First-principles data

Q: What does scalar-relativistic ωB97M-V give for an isolated pair of neutral Na and Kr atoms (lowest electronic state found, head-on collision, by centre-of-mass energy) (remark: not checked against measurements)?
A: The distance of closest approach at 1 eV is 2.279 Å, the distance of closest approach at 3 eV is 1.947 Å, the distance of closest approach at 10 eV is 1.603 Å, the distance of closest approach at 30 eV is 1.279 Å, the distance of closest approach at 100 eV is 0.930 Å and the distance of closest approach at 300 eV is 0.693 Å.

Task: estimate the r2SCAN+rVV10 result for V_O near the a-HfO₂/a-SiO₂ interface (5.5 Å into the amorphous HfO2 from interface 1, total charge 0, reaction: the O vacancy + H2 → 2 H on its cations) (remark: one path at one site in one model; not checked against measurements).
Answer: forward energy barrier 0.07 eV, back-reaction barrier, Eb,rev 2.26 eV and energy change of the reaction (products minus reactants) -2.19 eV

Task: estimate the rev-vdW-DF2 result for AlH(CH₃)F* → AlH(CH₃)* + F* on Al/Ir-terminated IrAl(110) (remark: this method puts whole depositions too far uphill; a bond is so stretched that an adsorbate may be little more than its pieces).
Answer: reaction energy E_rxn, non-interacting separate adsorbates 0.98 eV

Task: estimate the TASK result for nitrogen vacancy near the Si₃N₄/Si(001) interface (a-Si₃N₄ side, 3.7 Å from interface 1, site with 3 Si nearest neighbors) (remark: one site in one model; the same calculation in HSE06 missed its lab check).
Answer: effective Hubbard correlation energy U of the defect at charge 0 0.26 eV